| Crystal | Symmetry | Case | Theory | Result |
|---|---|---|---|---|
| SnSc₂S₄ | Cmc2₁ | - | r2SCAN+rVV10 | ρ_calc 3.74 g cm⁻³; energy of cohesion 5.16 eV atom⁻¹ |
| RuInO₄ | P2/c | - | r2SCAN | ρ_calc 6.65 g cm⁻³; energy of cohesion 4.72 eV atom⁻¹ |
| germanium carbide (GeC) | C2/m | - | r2SCAN+rVV10 | ρ_calc 4.17 g cm⁻³; decomposition energy (negative if stable) 84 meV/atom; energy of cohesion 5.80 eV atom⁻¹; density of states at the Fermi level 0.02 per eV per atom |
| Co₂Fe₂B | C2/m | - | r2SCAN | ρ_calc 8.01 g cm⁻³; decomposition energy (negative if stable) 71 meV/atom; energy of cohesion 5.17 eV atom⁻¹; density of states at the Fermi level 0.48 per eV per atom |
| MnHfLiH₆ | F4̄3m | - | r2SCAN | ρ_calc 6.58 g cm⁻³; decomposition energy (negative if stable) -78 meV/atom; energy of cohesion 3.22 eV atom⁻¹ |
| MoZr₃N₅ | Pnma | - | r2SCAN | ρ_calc 6.95 g cm⁻³; decomposition energy (negative if stable) 62 meV/atom; energy of cohesion 6.65 eV atom⁻¹; density of states at the Fermi level 0.12 per eV per atom |
| MoCo3Ni3 | P21/m | - | r2SCAN | ρ_calc 9.49 g cm⁻³; decomposition energy (negative if stable) 61 meV/atom; energy of cohesion 4.80 eV atom⁻¹; density of states at the Fermi level 0.71 per eV per atom |
| In₃Pd₂Co₄Sc₂Lu | Immm | - | r2SCAN | ρ_calc 8.86 g cm⁻³; energy of cohesion 4.33 eV atom⁻¹; density of states at the Fermi level 0.323 per eV per atom |
| V₃Rh₅O₁₆ | Cmmm | - | r2SCAN+rVV10 | ρ_calc 6.36 g cm⁻³; decomposition energy (negative if stable) 33 meV/atom; energy of cohesion 5.37 eV atom⁻¹; density of states at the Fermi level 0.36 per eV per atom |
| InTiO3 | P63/mcm | - | r2SCAN+U | ρ_calc 4.48 g cm⁻³; decomposition energy (negative if stable) 19 meV/atom |
| Ga₂InLaO₆ | Pmc2₁ | - | r2SCAN | ρ_calc 7.21 g cm⁻³; decomposition energy (negative if stable) 89 meV/atom; energy of cohesion 5.30 eV atom⁻¹ |
| VSr₂O₄F | Pc | - | r2SCAN | ρ_calc 4.13 g cm⁻³; decomposition energy (negative if stable) 56 meV/atom; energy of cohesion 5.86 eV atom⁻¹ |
| MgV2S3 | R-3c | - | r2SCAN | ρ_calc 3.76 g cm⁻³; decomposition energy (negative if stable) 30 meV/atom; energy of cohesion 4.73 eV atom⁻¹ |
| CuCo₂Ge₃ | Pnma | - | r2SCAN | ρ_calc 8.22 g cm⁻³; decomposition energy (negative if stable) 49 meV/atom; energy of cohesion 4.18 eV atom⁻¹; density of states at the Fermi level 0.30 per eV per atom |
| SrLaAlTcO6 | Pmma | - | r2SCAN | ρ_calc 6.34 g cm⁻³; decomposition energy (negative if stable) 28 meV/atom; energy of cohesion 6.26 eV atom⁻¹; density of states at the Fermi level 0.00 per eV per atom |
| Zn₂B₆Sb₅ | C2/m | spin-restricted | r2SCAN+rVV10 | ρ_calc 5.64 g cm⁻³; energy of cohesion 4.23 eV atom⁻¹; density of states at the Fermi level 0.064 per eV per atom |